DFT results

At the PBE0-D3(BJ)/SMD//B3LYP-D4 level, the Si-N bond-breaking reaction in wet etching of silicon nitride by aqueous H<sub>3</sub>PO<sub>4</sub> plus H<sub>3</sub>O⁺ (cluster model Si(NH<sub>2</sub>)<sub>3</sub>-NH<sub>2</sub>) (3 additional explicit water molecules, 1 M preassociated etchant, associative pathway) (remark: this method missed its lab check; ωB97M-V's Si-N barriers are far below those from measured etch rates) shows a Gibbs energy barrier at 25 °C (largest rise from the reactants or any minimum reached first) of 58.5 kJ/mol and a log10 of the Eyring rate per bond in s⁻¹ (25 °C, 1 mol/L of preassociated etchant) of 2.5.

According to r2SCAN-D4/SMD//B3LYP-D4, the wet-etch step in which aqueous NH<sub>2</sub>O⁻ cleaves SiF<sub>3</sub>-H at the Si-H bond (3 additional explicit H₂O, etchant at 1 mol L⁻¹, associative reaction path) (remark: this method missed its lab check) has a Gibbs energy barrier at 25 °C (largest rise from the reactants or any minimum reached first, even off the path) of 37.7 kJ/mol and a log10 of the Eyring rate per bond in s⁻¹ (25 °C, 1 mol/L of etchant) of 6.2.

At the r2SCAN-D4/SMD//B3LYP-D4 level, Si-Si back-bond oxidation of edge Si(OH)F-Si on an H-saturated Si10 cluster mimicking a (100) silicon face, by peroxyacetic acid and HF in water (3 explicit H2O added, c(etchant) = 1 mol/L, etchant parts already associated, alternative path other than the lowest, multistep oxidation) (remark: this method missed its lab check) shows a Gibbs energy barrier at 25 °C (largest rise from the reactants or any minimum reached first) of 36.6 kJ/mol.

At the ωB97M-V/SMD//B3LYP-D4 level, the Si-N bond-breaking reaction in wet etching of silicon nitride by aqueous F⁻ (cluster model SiF<sub>3</sub>-NHSi(NH<sub>2</sub>)<sub>3</sub>) (3 additional explicit H₂O, etchant at 1 mol L⁻¹, associative reaction path) (remark: this method missed its lab check; ωB97M-V's Si-N barriers are far below those from measured etch rates) shows a Gibbs energy barrier at 25 °C (largest rise from the reactants or any minimum reached first) of 43.1 kJ/mol, a log10 of the Eyring rate per bond in s⁻¹ (25 °C, 1 mol/L of etchant) of 5.2 and a log10 of the second-order Eyring rate constant per bond in L mol⁻¹ s⁻¹ (25 °C, dilute limit) of 5.2.